DFT results

Pb3SSe2(11-20) (P-3m1), 8.7-Å-thick slab by PBE → E_surf 0.2 J/m2
Sc3Al2N5 (C2/m), (100) surface, 8.8 Å film by SevenNet-0 (machine-learned potential) → E_surf 2.3 J/m2
HfTiGeSi3(100) (C2), 8.6-Å-thick slab by PBE (remark: doubtful: it includes the strain energy of another functional's geometry) → E_surf 1.6 J/m2
NiSi (Pmmn), (010) surface, 6.5 Å film by PBEsol → E_surf 1.9 J/m2
ThCr2Si2-type LaIr2Si2(100), 4.1-Å-thick slab by PET-OMat-S (machine-learned potential) → E_surf 1.7 J/m2
TiMoN(110) (I4_1md), 5.9-Å-thick slab by optB88-vdW (remark: doubtful: it includes the strain energy of another functional's geometry) → E_surf 2.9 J/m2
hexagonal cesium magnesium chloride(11-20), 11.2-Å-thick slab by PBE → E_surf 0.1 J/m2
copper aluminum ditelluride(110) (I-42d), 8.5-Å-thick slab by PBE+D3(BJ) (remark: doubtful: it includes the strain energy of another functional's geometry) → E_surf 0.6 J/m2